Calculated properties

HSE06 predicts that Bi on In's site in zinc-blende InAs (space group F-43m) has a Bi–As nearest-neighbour bond length for charge +2 of 2.72 angstrom and a distance of the Bi atom from the lattice site, charge +2 of 0.04 angstrom.